## hexagonal BiAg2 (space group P6/mmm)
PET-OMAD-S (machine-learned potential) results
arithmetic mean of the Voigt and Reuss shear moduli: 18.47 GPa
Hill Young's modulus EH: 51.48 GPa
single-crystal elastic constant C11: 121.7 GPa
single-crystal elastic constant C12: 83.76 GPa
single-crystal elastic constant C13: 54.07 GPa
single-crystal elastic constant C33: 107.9 GPa

## rhombohedral ZnGeN2 (space group R3m)
PET-OMat-S (machine-learned potential) results
arithmetic mean of the Voigt and Reuss shear moduli: 78.15 GPa
Hill Young's modulus EH: 198.1 GPa
single-crystal elastic constant C11: 265.9 GPa
single-crystal elastic constant C12: 95.89 GPa
single-crystal elastic constant C13: 66.68 GPa
single-crystal elastic constant C33: 288.0 GPa

## CrMoN2 (space group Cm)
SevenNet-l3i5 (machine-learned potential) results
arithmetic mean of the Voigt and Reuss shear moduli: 136.3 GPa
Hill Young's modulus EH: 354.7 GPa
ν_VRH: 0.301
polycrystalline longitudinal elastic wave velocity vl: 7.815 km/s
shear sound speed (polycrystalline): 4.166 km/s
Debye temperature ΘD from the average sound velocity: 658.9 K

## orthorhombic GaCuSSe (space group Pmm2)
PET-MAD-S 1.6 (machine-learned potential) results
arithmetic mean of the Voigt and Reuss shear moduli: 32.02 GPa
Hill Young's modulus EH: 83.69 GPa
ν_VRH: 0.307
polycrystalline longitudinal elastic wave velocity vl: 4.780 km/s
shear sound speed (polycrystalline): 2.523 km/s
Debye temperature ΘD from the average sound velocity: 308.6 K

## AuCu3-type Sn3Y (space group Pm-3m)
PET-OMat-S (machine-learned potential) results
arithmetic mean of the Voigt and Reuss shear moduli: 15.61 GPa
Hill Young's modulus EH: 42.84 GPa
single-crystal elastic constant C11: 69.49 GPa
single-crystal elastic constant C12: 48.94 GPa
single-crystal elastic constant C44: 20.66 GPa
ν_VRH: 0.372

## monoclinic Ni3Pd3Rb4S8 (space group C2)
SevenNet-0 (machine-learned potential) results
arithmetic mean of the Voigt and Reuss shear moduli: 6.41 GPa
Hill Young's modulus EH: 17.44 GPa
ν_VRH: 0.361
polycrystalline longitudinal elastic wave velocity vl: 2.694 km/s
shear sound speed (polycrystalline): 1.256 km/s
Debye temperature ΘD from the average sound velocity: 144.3 K

## Zn3PbSn2P6 (space group P-4m2)
SevenNet-l3i5 (machine-learned potential) results
arithmetic mean of the Voigt and Reuss shear moduli: 28.10 GPa
Hill Young's modulus EH: 72.80 GPa
single-crystal elastic constant C11: 106.1 GPa
single-crystal elastic constant C12: 27.68 GPa
single-crystal elastic constant C13: 46.36 GPa
single-crystal elastic constant C33: 81.53 GPa

## monoclinic Nb4AsP3 (space group Cm)
PET-MAD-S 1.6 (machine-learned potential) results
arithmetic mean of the Voigt and Reuss shear moduli: 96.71 GPa
Hill Young's modulus EH: 243.0 GPa